| Compound | Space group | Case | Theory | N(E) within ~0.4 eV of E<sub>F</sub> [states/eV per atom] |
|---|---|---|---|---|
| La<sub>8</sub>CuSn<sub>2</sub> | No. 2 | point defect In<sub>Sn</sub>, 1 in every 6 substituted | r2SCAN+SOC | 1.054 |